RPBE//r2SCAN+rVV10 run on α-cristobalite SiO2(101) with 4.9 single silanols per nm², reaction O-SiMe2Cl* + H2O → O-SiMe2(OH)* + HCl (co-reactant's ligand exchange; following O-H* + SiMe2Cl2 → O-SiMe2Cl* + HCl; the grafted Si is bonded to one O of the surface), 1.63 nm² cell (remark: not checked against measurements) finished: reactant adsorption energy (negative if bound) = -0.34 eV, E_rxn (non-interacting reactants to non-interacting products) = -0.06 eV, net energy change for adsorption plus surface reaction, starting from separated reactants and excluding product desorption = -0.20 eV, desorption energy of the gaseous byproduct = 0.13 eV